Formula & Symmetry & Case & Method & Remark & Defect formation enthalpy ΔH$_{f}$ [eV] \\
\hline
SiC & Imm2 & neutral C vacancy (site 2 of 3), 30-atom cell, Si-rich & PET-OMat-S (machine-learned potential) & - & 2.61 \\
marcasite-type ruthenium diantimonide & - & neutral N$_\text{i}$ defect, in the ruthenium-rich limit, using a cell of 24 atoms & DFT-PBE & - & 2.84 \\
PdSeS & No. 14 & neutral V$_\text{S}$ defect, relative to the pure elements, supercell of 24 atoms & PET-OMAD-S (machine-learned potential) & - & 2.41 \\
Zr$_{2}$HfN$_{3}$ & No. 139 & neutral H$_\text{i}$ defect, relative to the pure elements, supercell of 30 atoms & rev-vdW-DF2 & doubtful: it includes the strain energy of another functional's geometry & 1.41 \\
ZnMgO$_{2}$ & No. 8 & neutral V$_\text{Zn}$ defect (site 2 of 3), relative to the pure elements, supercell of 36 atoms & DFT-PBE & - & 5.62 \\
W$_{2}$GeSi$_{3}$ & No. 38 & neutral V$_\text{Si}$ defect (next to 5 Si and 5 W), relative to the pure elements, supercell of 36 atoms & PET-MAD-S 1.6 (machine-learned potential) & - & 1.77 \\
layered hexagonal AlN & P63/mmc & neutral N interstitial, 48-atom cell, Al-rich & SCAN & doubtful: it includes the strain energy of another functional's geometry & 7.72 \\
body-centered cubic tantalum & - & neutral H$_\text{i}$ defect, relative to the pure elements, supercell of 32 atoms & DFT-r2SCAN & - & -0.46 \\
TiHfN$_{2}$ & No. 187 & neutral H$_\text{i}$ defect, relative to the pure elements, supercell of 36 atoms & PET-MAD-S 1.6 (machine-learned potential) & - & 0.85 \\
AlInO$_{3}$ & No. 8 & neutral In$_\text{Al}$ defect (6-fold site), relative to the pure elements, supercell of 30 atoms & PET-OMat-S (machine-learned potential) & - & 3.37 \\
molybdenum tetraboride & No. 71 & neutral V$_\text{B}$ defect, in the boron-rich limit, using a cell of 40 atoms & DFT-PBEsol & - & 2.52 \\
Zr$_{3}$HfCN$_{3}$ & No. 47 & neutral V$_\text{Hf}$ defect, relative to the pure elements, supercell of 32 atoms & DFT-r2SCAN & - & 3.00 \\
Si6CGe5 & P3m1 & neutral C interstitial, 36-atom cell, from the pure elements & PET-OMat-S (machine-learned potential) & - & 3.72 \\
Pb2SSe & R-3m & neutral Pb vacancy, 28-atom cell, from the pure elements & PET-OMat-S (machine-learned potential) & - & 1.85 \\
BiAgAsI & No. 160 & neutral I$_\text{Bi}$ defect, relative to the pure elements, supercell of 28 atoms & PW91 & doubtful: it includes the strain energy of another functional's geometry & 0.48 \\
Ru$_{3}$Ta & No. 221 & neutral Ru$_\text{Ta}$ defect, in the ruthenium-rich limit, using a cell of 32 atoms & DFT-PBE & - & 0.56 \\
MoSeTe & No. 186 & neutral V$_\text{Te}$ defect, relative to the pure elements, supercell of 24 atoms & DFT (LDA) & doubtful: it includes the strain energy of another functional's geometry & 2.92 \\
face-centered cubic ruthenium & - & neutral H$_\text{i}$ defect, relative to the pure elements, supercell of 27 atoms & SevenNet-0 (machine-learned potential) & - & 1.00 \\
ZrHfSe$_{4}$ & No. 119 & neutral V$_\text{Hf}$ defect, relative to the pure elements, supercell of 30 atoms & MACE-MPA-0 (machine-learned potential) & - & 5.29 \\
Nb$_{3}$TaN$_{4}$ & No. 25 & neutral V$_\text{Nb}$ defect (site 3 of 3), relative to the pure elements, supercell of 32 atoms & DFT-PBEsol & - & 2.18 \\
La2SbBi & R-3m & neutral Sb vacancy, 28-atom cell, from the pure elements & MACE-MPA-0 (machine-learned potential) & - & 2.85 \\
SnSi$_{3}$ & No. 63 & neutral V$_\text{Si}$ defect (next to 2 Si and 2 Sn), in the silicon-rich limit, using a cell of 32 atoms & DFT (LDA) & doubtful: it includes the strain energy of another functional's geometry & 2.55 \\
HgCdI$_{4}$ & No. 115 & neutral H$_\text{i}$ defect, relative to the pure elements, supercell of 24 atoms & vdW-DF2 & - & 1.71 \\
Ge3SSeTe & Cm, #8 & neutral interstitial Te (Te_i), in-plane strain: -1.5% biaxial, plane: (11-20), cell size: 24 atoms, μi = μi(pure element) & PET-OMat-S (machine-learned potential) & - & 2.06 \\